Computed values

amorphous InGaZnO4 with a low mass density of 5.24 g cm⁻³, In atom (bonded to 5 O; 3.79 Å from the defect) at an O vacancy (charge 0; the missing O was bonded to 2 Ga and 1 Zn; nearest metals Zn at 1.5 Å, Ga at 1.5 Å, Ga at 2.6 Å, In at 3.3 Å and In at 3.8 Å); r2SCAN (remark: such values missed their lab check, which had only other elements; a learned potential made the glass; includes a lasting rearrangement of the glass); C_Q (e²qQ/h) of ¹¹⁵In 244 MHz; electric-field-gradient (EFG) asymmetry η 0.55
amorphous In-Ga-O with In:Ga = 3:1, In atom (bonded to 5 O; 2.52 Å from the defect) at interstitial H (charge -1; as a hydroxyl; nearest metals In at 2.4 Å, In at 2.5 Å, In at 2.6 Å, Ga at 2.9 Å and In at 2.9 Å); r2SCAN (remark: such values missed their lab check, which had only other elements; a learned potential made the glass; it may ionize in a larger cell; metals trap two of the electrons, and in HSE06 such forms are almost never as stable as charge +1); C_Q (e²qQ/h) of ¹¹⁵In -114 MHz; electric-field-gradient (EFG) asymmetry η 0.75
amorphous In-Ga-O with In:Ga = 1:2, In atom (bonded to 5 O; 3.64 Å from the defect) at an O vacancy holding one H (charge +1; as H on metal; the missing O was bonded to 4 In; nearest metals In at 2.1 Å, In at 2.2 Å, In at 2.3 Å, Ga at 3.3 Å and In at 3.6 Å); HSE06 on r2SCAN geometries (remark: such values missed their lab check, which had only other elements; a learned potential made the glass); C_Q (e²qQ/h) of ¹¹⁵In 123 MHz
amorphous In-Ga-Zn-O (In:Ga:Zn = 10:1:1), In atom (bonded to 6 O at 2.08 to 2.30 Å), defect-free quenched configuration #2; r2SCAN with semicore states (remark: such values missed their lab check, which had only other elements; a learned potential made the glass); C_Q (e²qQ/h) of ¹¹⁵In -242 MHz
amorphous In-Ga-Zn-O (In:Ga:Zn = 2:1:1), In atom (bonded to 6 O at 2.13 to 2.21 Å), defect-free quenched configuration #5; HSE06 on r2SCAN geometries (remark: such values missed their lab check, which had only other elements; a learned potential made the glass); C_Q (e²qQ/h) of ¹¹⁵In -90 MHz
amorphous In-Ga-Zn-O (In:Ga:Zn = 4:2:3), In atom (neighbours O at 2.14, 2.16, 2.16, 2.27 and 2.34 Å; H at 1.99 Å; nearest metal Ga at 3.12 Å; 1.99 Å from the defect) at an O vacancy holding one H (charge +1; as H on metal; the missing O was bonded to 3 In; nearest metals In at 2.1 Å, In at 2.2 Å, In at 2.4 Å, In at 3.1 Å and In at 3.2 Å); LAK on r2SCAN geometries (remark: such values missed their lab check, which had only other elements; a learned potential made the glass); C_Q (e²qQ/h) of ¹¹⁵In 166 MHz; electric-field-gradient (EFG) asymmetry η 0.81
amorphous In-Ga-Zn oxide (In:Ga:Zn = 2:1:2), In atom (bonded to 5 O and 1 H; to 5 O without the defect; 1.83 Å from the defect) at interstitial H (charge -1; as H on metal; nearest metals Zn at 1.8 Å, In at 1.8 Å, Zn at 3.0 Å, Ga at 3.0 Å and In at 3.0 Å); HSE06 on r2SCAN geometries (remark: such values missed their lab check, which had only other elements; a learned potential made the glass; usually not the lowest form at this charge; includes a lasting rearrangement of the glass); C_Q (e²qQ/h) of ¹¹⁵In 224 MHz
amorphous In-Ga oxide (In:Ga = 1:1), In atom (bonded to 5 O; to 6 O without the defect; 2.50 Å from the defect) at an O vacancy (charge 0; the missing O was bonded to 3 In and 1 Ga; nearest metals Ga at 1.8 Å, In at 1.8 Å, In at 2.2 Å, In at 2.5 Å and Ga at 3.3 Å); LAK on r2SCAN geometries (remark: such values missed their lab check, which had only other elements; a learned potential made the glass); C_Q (e²qQ/h) of ¹¹⁵In -51 MHz
In2O3 with an amorphous structure, In atom (bonded to 5 O; 3.94 Å from the defect) at an O vacancy holding one H (charge +1; as H on metal; the missing O was bonded to 3 In; nearest metals In at 1.6 Å, In at 2.2 Å, In at 2.4 Å, In at 3.1 Å and In at 3.8 Å); r2SCAN (remark: such values missed their lab check, which had only other elements; a learned potential made the glass; includes a lasting rearrangement of the glass); C_Q (e²qQ/h) of ¹¹⁵In 275 MHz; electric-field-gradient (EFG) asymmetry η 0.63
amorphous In-Ga-Zn-O (In:Ga:Zn = 3:1:1), In atom (bonded to 5 O at 2.07 to 2.27 Å), defect-free quenched configuration #2; LAK on r2SCAN geometries (remark: such values missed their lab check, which had only other elements; a learned potential made the glass); C_Q (e²qQ/h) of ¹¹⁵In 295 MHz
amorphous In-Ga-Zn-O (In:Ga:Zn = 2:2:1), In atom (with a share of the trapped electrons; neighbours O at 2.17, 2.18, 2.23, 2.27 and 2.60 Å; nearest metal Ga at 2.61 Å; 3.3 Å from the defect) at interstitial H (charge -1; as a hydroxyl; nearest metals Ga at 2.3 Å, In at 2.6 Å, In at 2.7 Å, Ga at 2.7 Å and In at 2.9 Å); r2SCAN (remark: such values missed their lab check, which had only other elements; a learned potential made the glass; the structure isn't a minimum in HSE06; metals trap two of the electrons, and in HSE06 such forms are almost never as stable as charge +1); C_Q (e²qQ/h) of ¹¹⁵In -175 MHz; electric-field-gradient (EFG) asymmetry η 0.59